Simulation summary

Q: What does GLLB-SC give for C₈H₁₈N₂O₄ (space group C2/m) (at 1 GPa) (remark: doubtful)?
A: The hole mass (harmonic mean over directions) is 3.875 m_e.